DFT results

tetragonal La3PtIn11 (P4/mmm, #123); r2SCAN; interband contribution to ε_2 at 0.5 eV 78; interband contribution to ε_2 at 0.75 eV 57; interband contribution to ε_2 at 1 eV 44; interband contribution to ε_2 at 1.25 eV 39; interband contribution to ε_2 at 1.5 eV 32; interband contribution to ε_2 at 2 eV 25
hexagonal Ta2V3Pt (P6_3/mmc, #194); r2SCAN; interband contribution to ε_2 at 3 eV 16; interband contribution to ε_2 at 5 eV 15
L12 lanthanum tristannide; r2SCAN; interband contribution to ε_2 at 3 eV 12; interband contribution to ε_2 at 5 eV 6.1
orthorhombic Au10Al2Bi (Fmmm, #69); r2SCAN; interband contribution to ε_2 at 3 eV 8.5; interband contribution to ε_2 at 5 eV 5.0